At the r²SCAN level, AlGa₂N₃ (space group I4̄m2, tetragonal) (uniaxially strained by -1.6% along [110]) shows a ⟨ε⊥⟩ of 0.573 %.